{"formula": "CH2CCH on the (211) surface of iridium", "xc": "rev-vdW-DF2", "net Bader charge on the adsorbate [e]": -0.33, "work function change on adsorption (one adsorbate per 1.09 nm²) [eV]": -0.43, "highest harmonic wavenumber of the adsorbate [cm-1]": 3090}
{"formula": "surface-bound SiH3 on silicon-terminated CoSi2(111)", "xc": "rev-vdW-DF2", "net Bader charge on the adsorbate [e]": 0.03, "work function change on adsorption (one adsorbate per 1.12 nm²) [eV]": 0.09, "highest harmonic wavenumber of the adsorbate [cm-1]": 2073}
{"formula": "H adatom on clean Ru(10-10)", "case": "surface concentration 1.09E14 cm-2", "xc": "r²SCAN+rVV10", "net Bader charge on the adsorbate [e]": -0.28, "work function change on adsorption [eV]": 0.04, "magnitude of the adsorbate's Hirshfeld spin moment [μB]": 0.00}
{"formula": "CHCHCCH adsorbed on Si-terminated hexagonal MoSi2(10-11)", "xc": "rev-vdW-DF2", "net Bader charge on the adsorbate [e]": -2.81, "work function change on adsorption (one adsorbate per 1.07 nm²) [eV]": -0.62, "highest harmonic wavenumber of the adsorbate [cm-1]": 3021}
{"formula": "NiCp2 adsorbed on α-cristobalite SiO2(101) with 4.9 single silanols per nm²", "case": "molecular adsorbate, areal density 0.61 nm⁻²", "xc": "r²SCAN+rVV10", "net Bader charge on the adsorbate [e]": 0.03, "vacuum level shift on adsorption [eV]": -0.44, "magnitude of the adsorbate's Hirshfeld spin moment [μB]": 1.98}
{"formula": "CH3CHC on the (111) surface of rhodium", "xc": "rev-vdW-DF2", "net Bader charge on the adsorbate [e]": -0.25, "work function change on adsorption (one adsorbate per 1.01 nm²) [eV]": -0.51, "highest harmonic wavenumber of the adsorbate [cm-1]": 3009}
{"formula": "MoOI2 on the (110) surface of molybdenum precovered with 10.7 oxygen atoms per nm²", "case": "surface cell area 1.12 nm²", "xc": "rev-vdW-DF2", "remark": "the layer rearranges into a higher form than its reference, and a lower one may exist; an adsorbed state may be short-lived; the layer has a lower arrangement that the search missed", "net Bader charge on the adsorbate [e]": -0.64, "work function change on adsorption [eV]": -0.56, "highest harmonic wavenumber of the adsorbate [cm-1]": 539}
{"formula": "SiCl4 adsorbed on β-Si3N4(0001) with 6.0 F and 6.0 NH per nm²", "case": "coverage 0.67 per nm², intact", "xc": "r²SCAN+rVV10", "net Bader charge on the adsorbate [e]": 0.03, "vacuum level shift on adsorption [eV]": -0.06}
{"formula": "InMe3 adsorbed on bare Cu2O(111)", "case": "coverage 0.81 per nm², intact", "xc": "r²SCAN+rVV10", "remark": "partly dissociated, with a bond stretched by over 18%; the surface is metastable, as it has a lower form", "net Bader charge on the adsorbate [e]": 0.23, "vacuum level shift on adsorption [eV]": -0.56}
{"formula": "CH2F2 adsorbed on bare NiAl(110)", "case": "coverage 1.08 per nm², intact", "xc": "r²SCAN+rVV10", "net Bader charge on the adsorbate [e]": -0.06, "work function change on adsorption [eV]": -0.40}
{"formula": "acetylacetone (enol) adsorbed on amorphous Al2O3 with 7.2 F per nm²", "case": "molecular adsorbate, areal density 0.90 nm⁻²", "xc": "r²SCAN+rVV10", "remark": "one small patch, and a learned potential made the glass; the surface is metastable, as it has a lower form", "net Bader charge on the adsorbate [e]": 0.02, "vacuum level shift on adsorption [eV]": -1.28}
{"formula": "chlorotrimethylsilane on the clean Ni(111) surface", "case": "molecular adsorbate, areal density 1.20 nm⁻²", "xc": "r²SCAN+rVV10", "net Bader charge on the adsorbate [e]": 0.00, "work function change on adsorption [eV]": -1.36, "magnitude of the adsorbate's Hirshfeld spin moment [μB]": 0.02}
{"formula": "SiMe3(NMe2) adsorbed on 4H-SiC(0001), with one H on each top Si atom", "case": "molecular adsorbate, areal density 1.02 nm⁻²", "xc": "r²SCAN+rVV10", "net Bader charge on the adsorbate [e]": -0.01, "vacuum level shift on adsorption [eV]": -0.15}
{"formula": "Zr(cyclo[CCHCHCHCH])Cp adsorbed on Si-terminated ZrSi2(021) (axes c < a < b)", "xc": "rev-vdW-DF2", "net Bader charge on the adsorbate [e]": -0.03, "work function change on adsorption (one adsorbate per 1.53 nm²) [eV]": -1.06, "highest harmonic wavenumber of the adsorbate [cm-1]": 3157}
{"formula": "CCC adsorbed on the Al-terminated (110) surface of γ-TiAl", "xc": "rev-vdW-DF2", "net Bader charge on the adsorbate [e]": -3.83, "work function change on adsorption (one adsorbate per 1.37 nm²) [eV]": -0.05, "highest harmonic wavenumber of the adsorbate [cm-1]": 1309}
{"formula": "CF4 adsorbed on bare RuAl(110)", "case": "coverage 1.00 per nm², intact", "xc": "r²SCAN+rVV10", "net Bader charge on the adsorbate [e]": -0.05, "work function change on adsorption [eV]": -0.15}